Calculated properties

| Crystal | Symmetry | Functional | Result |
|---|---|---|---|
| Al2MoO4(SeO3)2 | Pnma | r2SCAN | b-axis hole mass mh,b 2.4 m_e; mh* (∥ c) 4.4 m_e; effective mass of holes in the a direction 8.4 m_e |
| C16H16CdO10S | C2 | r2SCAN+rVV10 | b-axis hole mass mh,b 4.0 m_e |
| Sr4NpN5 | I4 | r2SCAN | valence-band hole effective mass within the ab plane 1.6 m_e; mh* (∥ c) 3.9 m_e |
| Ba3CuNb2O9 | C2/m | r2SCAN | b-axis hole mass mh,b 0.88 m_e; hole effective mass along a direction 19° from [10−1] 1.2 m_e |
| CsCuH2 | R-3m | r2SCAN | valence-band hole effective mass within the ab plane 4.5 m_e; mh* (∥ c) 7.0 m_e |
| C12H12ClCuN4O4S4 | P-1 | r2SCAN+rVV10 | effective mass of holes at 3° to the b-axis 3.5 m_e; m* of holes at 2° from the a-axis 12 m_e |
| Sr2Cu2ZrSe5 | C2/m | r2SCAN | b-axis hole mass mh,b 0.42 m_e; effective mass of holes at 4° to the c-axis 0.89 m_e; effective mass of holes at 4° to the bc-plane normal 1.6 m_e |
| NaPuWO4(SO4) | I-4 | r2SCAN | valence-band hole effective mass within the ab plane 29 m_e |
| SrV6O11 | P2_1/m | r2SCAN+U | hole effective mass along a* 2.4 m_e; mh* (∥ c) 5.3 m_e; b-axis hole mass mh,b 13 m_e |
| Ag2MgF4 | I4/mmm | r2SCAN | valence-band hole effective mass within the ab plane 5.0 m_e; mh* (∥ c) 28 m_e |
| Ni6OF11 | Cm | r2SCAN+U | effective mass of holes in the a direction 2.6 m_e; b-axis hole mass mh,b 6.3 m_e |
| Sr2Zr7O16 | R-3 | r2SCAN | valence-band hole effective mass within the ab plane 2.6 m_e; mh* (∥ c) 37 m_e |
| KAlBr6 | P1 | r2SCAN+rVV10 | m* of holes at 7° from the a-axis 3.8 m_e; hole effective mass along a direction 25° from [111] 7.9 m_e; hole effective mass along a direction 14° from [01−1] 12 m_e |
| CuGaI3Br | P1 | r2SCAN+rVV10 | hole effective mass along a direction 13° from [11−1] 1.3 m_e; hole effective mass along a direction 20° from [111] 2.6 m_e; hole effective mass along a direction 22° from [1−10] 4.5 m_e |
| RbCeZnSe3 | Cmcm | r2SCAN+rVV10 | effective mass of holes in the a direction 20 m_e |
| CuSi2P3 | Cc | r2SCAN | effective hole mass along a direction tilted 21° from the normal to the a–b plane 0.25 m_e; m* of holes at 21° from the a-axis 0.71 m_e; b-axis hole mass mh,b 6.7 m_e |
| C24H16Cu2FeI4N8 | P-1 | r2SCAN+rVV10 | hole effective mass along a direction 4° from [011] 36 m_e |
| LaBi3O4I4 | Amm2 | r2SCAN+rVV10 | b-axis hole mass mh,b 0.48 m_e; effective mass of holes in the a direction 0.77 m_e |
| PbErCuSe3 | Pnma | r2SCAN | b-axis hole mass mh,b 0.42 m_e; effective mass of holes in the a direction 1.5 m_e; mh* (∥ c) 2.2 m_e |
| KCaCuF6 | Imma | r2SCAN | mh* (∥ c) 2.7 m_e; effective mass of holes in the a direction 4.2 m_e |
| KLu(SeO4)2 | R-3 | r2SCAN | valence-band hole effective mass within the ab plane 10 m_e; mh* (∥ c) 7.6 m_e |
| Ba2H3Cl | P-3m1 | r2SCAN | valence-band hole effective mass within the ab plane 0.33 m_e; mh* (∥ c) 37 m_e |
| ordered CuAlTe0.5S1.5 | C2 | r2SCAN | effective hole mass along a direction tilted 25° from the normal to the a–b plane 0.46 m_e; b-axis hole mass mh,b 1.2 m_e; m* of holes at 25° from the a-axis 3.0 m_e |
| Ba3U2VS9 | P-3m1 | r2SCAN+rVV10 | valence-band hole effective mass within the ab plane 4.0 m_e |
| Cs2K2Cd3O5 | P-1 | r2SCAN | hole effective mass along a direction 13° from [101] 2.3 m_e; effective mass of holes at 23° to the bc-plane normal 6.0 m_e; effective mass of holes at 11° to the ac-plane normal 22 m_e |
| TaBrCl4 | P-1 | r2SCAN+rVV10 | b-axis hole mass mh,b 4.7 m_e; effective mass of holes at 19° to the bc-plane normal 18 m_e |
| C8H16Br2S2Se | C2/c | r2SCAN+rVV10 | mh* (∥ c) 3.7 m_e |
| K3TaSe2S2 | Fmm2 | r2SCAN+rVV10 | b-axis hole mass mh,b 0.84 m_e; mh* (∥ c) 1.3 m_e; effective mass of holes in the a direction 2.8 m_e |
| RbNaAgBi | P2_1/m | r2SCAN+rVV10 | m* of holes at 4° from the a-axis 0.98 m_e; effective hole mass along a direction tilted 4° from the normal to the a–b plane 1.8 m_e; b-axis hole mass mh,b 2.2 m_e |
| CsKTeF6 | P3 | r2SCAN | mh* (∥ c) 7.2 m_e |
| AcBiV2O8 | I-4m2 | r2SCAN | valence-band hole effective mass within the ab plane 7.7 m_e; mh* (∥ c) 2.0 m_e |
| Ag2BiGaS4 | Pmn2_1 | r2SCAN | effective mass of holes in the a direction 0.77 m_e; b-axis hole mass mh,b 0.88 m_e; mh* (∥ c) 1.8 m_e |